Crystal	Symmetry	Functional	Calculated bandgap energy [eV]
As3Cd2I	C2/c	HSE06	1.44